Q: What does r2SCAN give for Ba on Y's site in YAl3N4 (space group Cm) (an ordered alloy)?
A: The nearest-neighbour Ba–N distance, charge state 0 is 2.30 Å and the barium displacement from the lattice site in the 0 charge state is 0.31 Å.

Q: What does DD-RSH-CAM give for Ba_B in boron nitride (BN) (space group F-43m) (remark: this charge state isn't settled)?
A: The nearest-neighbour Ba–N distance, charge state +3 is 2.08 Å, the barium displacement from the lattice site in the +3 charge state is 0.01 Å, the nearest-neighbour Ba–N distance, charge state +2 is 2.05 Å, the barium displacement from the lattice site in the +2 charge state is 0.14 Å, the nearest-neighbour Ba–N distance, charge state +1 is 1.87 Å and the barium displacement from the lattice site in the +1 charge state is 0.36 Å.